First-principles data

compound & symmetry & case & functional & remark & result \\
\hline
In4AsP3 & P-43m, #215 & chlorine substituting for phosphorus, an ordered alloy & DD-RSH-CAM & - & distance from the Cl atom to its nearest neighbour, In (charge 0) 2.56 Å; displacement of the Cl atom from the lattice site (charge 0) 1.07 Å \\
ZnInGaO4 & R3m, #160 & arsenic substituting for gallium & r2SCAN meta-GGA & this charge state isn't settled & Bader charge of the As atom (defect charge +2) 2.84 e; Bader charge of the As atom (defect charge 0) 1.85 e \\
the gas-phase reaction TeI → Te + I & - & - & a collision-limit estimate on CCSD(T)//PBE0-D3(BJ) & not checked against measurements; spin-orbit coupling is treated only roughly & log10 of an upper bound on the high-pressure rate constant in s⁻¹ (200 °C) -4.5; log10 of an upper bound on the high-pressure rate constant in s⁻¹ (300 °C) -1.2; log10 of an upper bound on the high-pressure rate constant in s⁻¹ (400 °C) 1.1 \\
amorphous indium-gallium oxide (3:1 In:Ga) & - & O atom (bonded to 1 In and 2 Ga; 2.72 Å from the defect) at an O vacancy (charge 0; the missing O was bonded to 2 In and 2 Ga; nearest metals Ga at 1.8 Å, In at 1.9 Å, Ga at 2.2 Å, In at 2.7 Å and Ga at 3.3 Å) & r2SCAN meta-GGA & such values missed their lab check; a learned potential made the glass; it may ionize in a larger cell & quadrupole coupling C_Q of ¹⁷O 4.79 MHz; field-gradient asymmetry η 0.24 \\